reduced-density amorphous InGaZnO4 (ρ = 5.53 g cm⁻³), O atom (bonded to 2 In and 1 Zn; 2.82 Å from the defect) at an O vacancy with one H 2.6 Å away (charge -1; as H on metal; the missing O was bonded to 2 In and 1 Zn; the metals nearest to the vacant site are In at 1.5 Å, In at 1.9 Å, Zn at 3.3 Å, Zn at 3.4 Å and Zn at 3.5 Å) | DFT-r2SCAN (remark: such values missed their lab check; a learned potential made the glass; the structure isn't a minimum in HSE06; metals trap two of the electrons, and in HSE06 such forms are almost never as stable as charge +1) | quadrupole coupling C_Q of ¹⁷O: 3.32 MHz | field-gradient asymmetry η: 0.65
amorphous In-Ga-O with In:Ga = 1:5, O atom (bonded to 1 In and 2 Ga; 3.44 Å from the defect) at interstitial H (charge -1; as H on metal; nearest metals Ga at 1.6 Å, Ga at 1.7 Å, Ga at 2.7 Å, Ga at 3.1 Å and Ga at 3.1 Å) | DFT-r2SCAN (remark: such values missed their lab check; a learned potential made the glass; usually not the lowest form at this charge) | quadrupole coupling C_Q of ¹⁷O: 6.03 MHz | field-gradient asymmetry η: 0.32